Computed values

BaTiAs2O8 (space group C2/m, No. 12)
functional: HSE06+BSE
binding energy of the first direct exciton: 1.180 eV
first bright exciton energy EX: 3.679 eV
power reflection coefficient at 589 nm: 10.70 %
index of refraction at 589 nm: 1.972

BaSrScBiO6 (space group R3, No. 146)
functional: G0W0+BSE
binding energy of the first direct exciton: 0.605 eV
n(589 nm) with excitonic effects: 2.155

CaH2S2 (space group P-3m1), on the lattice of SrH2S2
functional: HSE06+BSE
binding energy of the first direct exciton: 0.958 eV
first bright exciton energy EX: 4.032 eV
n(589 nm) with excitonic effects: 1.997

1:2 ordered perovskite barium magnesium tantalate, under an applied pressure of 9 GPa
functional: HSE06+BSE
remark: doubtful: the reference from which the result counts may be unsound
binding energy of the first direct exciton: 0.551 eV

ZrW2O8 (zirconium tungstate) (space group P-3m1, No. 164)
functional: HSE06+BSE
binding energy of the first direct exciton: 1.413 eV
first bright exciton energy EX: 3.805 eV
n(589 nm) with excitonic effects: 1.990

2H-YCuO2, (0001)-plane biaxial strain: -4.5%
functional: G0W0+BSE
binding energy of the first direct exciton: 0.752 eV
power reflection coefficient at 589 nm: 18.71 %
index of refraction at 589 nm: 2.524

GeH2Cl2 (space group C2/m, No. 12)
functional: HSE06+BSE
binding energy of the first direct exciton: 0.682 eV
n(589 nm) with excitonic effects: 2.238

C6H12N2O4 (space group P-1, No. 2), under an applied pressure of 1 GPa
functional: HSE06+BSE
binding energy of the first direct exciton: 2.639 eV
first bright exciton energy EX: 4.095 eV